monoclinic HfO2 in P21/c, Si on Hf's site next to a vacancy of O, on the O site with 3 Hf neighbours at a mean 2.08 Å, net spin 0 μB at charge 0 and 1 μB at charge -1 / DD-r²SCAN (remark: one vibration describes it poorly; the carrier changes its orbital on the way; such barriers missed their lab check, and real ones can be far lower) / Marcus capture barrier (electron capture at charge 0) 0.01 eV
β-Ga<sub>2</sub>O<sub>3</sub>, Re substitutional on Ga, Ga site with O coordination number 4 and average bond distance 1.84 Å, supercell moment 0 μB for charge +4, 1 μB for charge +3, metastable atomic arrangement for charge +3 / HSE06 (remark: one vibration describes it poorly; such barriers missed their lab check, and real ones can be far lower) / Marcus capture barrier (electron capture at charge +4) 0.49 eV